Computed values

Q: What does PBEsol on HSE06 geometries give for Pd on Si's site in β-Si3N4 [P63/m] (charge -2, spin 1, about Cs symmetry, nucleus: N with 2 Si at 1.65 Å and 1 Pd at 2.06 Å, 2.06 Å from the atom with the most spin)?
A: The ¹⁴N isotropic hyperfine coupling constant is 20.0 MHz, the dipolar hyperfine coupling T of ¹⁴N (A∥ = A_iso + 2T) is 4.62 MHz, the ¹⁴N quadrupole coupling constant e²qQ/h is -2.13 MHz and the spin density integrated over the atom's Voronoi cell is 0.194 electrons.

Q: What does DD-PBE0 on HSE06 geometries give for the (O_N + N_B) complex in h-boron nitride [P6_3/mmc] (at the measured lattice, charge 0, spin 1/2, about Cs symmetry, nucleus: N with 2 N at 1.39 Å, part of the defect and with the most spin)?
A: The ¹⁴N isotropic hyperfine coupling constant is 42.9 MHz, the dipolar hyperfine coupling T of ¹⁴N (A∥ = A_iso + 2T) is 41.2 MHz, the ¹⁴N quadrupole coupling constant e²qQ/h is 4.61 MHz and the spin density integrated over the atom's Voronoi cell is 0.681 electrons.

Task: estimate the r²SCAN on HSE06 geometries result for the (V_N + Mn_Ga) complex in wurtzite gallium mononitride [P6_3mc] (charge +3, spin 2, about Cs symmetry, nucleus: N with 1 Mn at 1.88 Å and 3 Ga at 1.93 to 1.99 Å, 1.88 Å from the atom with the most spin, mean of 2 alike) (remark: in a test radical the isotropic part was over 25% off the all-electron value).
Answer: ¹⁴N isotropic hyperfine coupling constant 1.18 MHz and dipolar hyperfine coupling T of ¹⁴N (A∥ = A_iso + 2T) -1.27 MHz

Task: estimate the r²SCAN on HSE06 geometries result for Y on Al's site next to interstitial H in wurtzite AlN [P63mc] (charge 0, spin 1/2, about Cs symmetry, nucleus: N with 3 Al at 1.87 Å and 1 Y at 2.22 Å, 2.28 Å from the atom with the most spin) (remark: this charge is never the stable one; in a test radical the isotropic part was over 25% off the all-electron value).
Answer: ¹⁴N isotropic hyperfine coupling constant 6.70 MHz and dipolar hyperfine coupling T of ¹⁴N (A∥ = A_iso + 2T) 2.44 MHz